DFT results

F on O's site in monoclinic ZrO2 (space group P21/c) (charge 0, spin 1/2, on the O site with 3 Zr at a mean 2.09 Å, about C1 symmetry, nucleus: Zr with 7 O at 2.08 to 2.27 Å, 3.25 Å from the atom with the most spin) was studied in r2SCAN on HSE06 geometries (remark: not checked against measurements), where its quadrupolar coupling constant of ⁹¹Zr equals -15.2 MHz.